Simulation summary

orthorhombic perovskite LaScO3 / r2SCAN+rVV10 / net spin moment 0.0 μ_B/atom
Ba2CuO2Br2 (space group I4/mmm) / r2SCAN+rVV10 / net spin moment 0.0 μ_B/atom